DFT results

PBE gives Cu2Sr2SiGe (No. 25) ((001) in-plane biaxial strain of -1%) a density of states N(E) averaged over approximately EF ± 0.2 eV of 0.591 states/eV per atom.

LDA predicts that MoTi4W3Si8 (No. 6) has a calculated bandgap energy of 0.00 eV.